[PBEsol ΔSCF on r²SCAN+rVV10 geometries] α-cristobalite SiO₂(101) slab with single (Q3) silanols at a coverage of 4.9 nm⁻², C atom (in C12H16HfN; bonded to 3 C and Hf; one of 2 alike) of the adsorbed product of the step O-Hf(MeCp)2(OMe)* + NH3 → O-Hf(MeCp)2(NH2)* + MeOH (earlier: Hf(MeCp)2Me(OMe) binds at O-H and loses Me as CH4), surface coverage 0.61 nm⁻² (remark: not checked against measurements; the product may have lower forms): core-level C 1s binding-energy shift (relative to C bonded to 3 C and Hf in gaseous Hf(MeCp)2Me(OMe)) = 0.45 eV